With r2SCAN+rVV10, we obtain for a (100)-oriented Y2Ni2Cu3 surface (space group C2/m) (8.8 Å thin film) a surface formation energy of 1.4 J/m2.

With PET-OMAD-S (machine-learned potential), we obtain for a (100)-oriented Sr2Pd2Al surface (space group Fdd2) (7.7 Å thin film) a surface formation energy of 0.9 J/m2.

Calculations on a (001)-oriented In2GaAlSe6 surface (space group C2/c) (7.9 Å thin film) with DFT (r2SCAN) yield a surface formation energy of 0.4 J/m2.

With hybrid DFT (HSE06), we obtain for a (110)-oriented MgPtIn surface (space group I4mm) (14.7 Å thin film) (remark: doubtful: it includes the strain energy of another functional's geometry) a surface formation energy of 0.8 J/m2.

With WC, we obtain for the (110) surface of MoPt2Ag (space group P4/mmm) (5.9 Å film) (remark: doubtful: it includes the strain energy of another functional's geometry) a surface formation energy of 2.5 J/m2.

With vdW-DF2, we obtain for a (010)-oriented BeGeN2 surface (space group Pna21) (8.9 Å thin film) (remark: doubtful: it includes the strain energy of another functional's geometry) a surface formation energy of 1.9 J/m2.

Calculations on a (010)-oriented AgCu9 surface (space group C2/m) (3.6 Å thin film) with PET-MAD-S 1.6 (machine-learned potential) yield a surface formation energy of 1.6 J/m2.

With PET-OMat-S (machine-learned potential), we obtain for a (010)-oriented Ti3VC2N2 surface (space group C2/m) (6.0 Å thin film) a surface formation energy of 2.7 J/m2.

With hybrid DFT (HSE06), we obtain for the (110) surface of Zr2Co3Si4 (space group Cmce) (7.2 Å film) (remark: doubtful: it includes the strain energy of another functional's geometry) a surface formation energy of 2.4 J/m2.

Calculations on the (110) surface of TaNbSn (space group I4mm) (12.4 Å film) with DFT (r2SCAN) yield a surface formation energy of 1.7 J/m2.

With r2SCAN+rVV10, we obtain for the (001) surface of Ir8Rh2Co (space group C2/m) (11.6 Å film) a surface formation energy of 3.5 J/m2.

Calculations on the (001) surface of Ti2VPd8 (space group C2/m) (11.9 Å film) with DFT (r2SCAN) (remark: doubtful: it includes the strain energy of another functional's geometry) yield a surface formation energy of 1.9 J/m2.

Calculations on a (110)-oriented Ca2YAg surface (space group P4mm) (7.7 Å thin film) with optB88-vdW (remark: doubtful: it includes the strain energy of another functional's geometry) yield a surface formation energy of 0.7 J/m2.

With r2SCAN+rVV10, we obtain for a (100)-oriented Fe6Ga2Al surface (space group C2/m) (5.9 Å thin film) (remark: doubtful: it includes the strain energy of another functional's geometry) a surface formation energy of 2.2 J/m2.

With hybrid DFT (HSE06), we obtain for the (110) surface of MgLaYAg (space group P4mm) (10.6 Å film) (remark: doubtful: it includes the strain energy of another functional's geometry) a surface formation energy of 0.9 J/m2.

With hybrid DFT (HSE06), we obtain for the (10-10) surface of W5Mo3 (space group R32) (10.2 Å film) (remark: doubtful: it includes the strain energy of another functional's geometry) a surface formation energy of 3.8 J/m2.